When Cl migration by the interstitial mechanism in TiSi2 (space group Fddd) (at rest Cl takes a site of Si and pushes that atom out, with a the shortest axis and c the longest, at the highest saddle for diffusion within the (010) plane, Cl next to 6 Si and 2 Ti, host Si displaced off the lattice sites) is calculated with r2SCAN, the shortest Cl-Si interatomic distance is 2.28 Å, the shortest Cl-Ti interatomic distance is 2.34 Å, the Cl offset from the closest perfect-lattice Si position (a vacancy) is 1.26 Å and the chlorine hopping distance is 1.33 Å.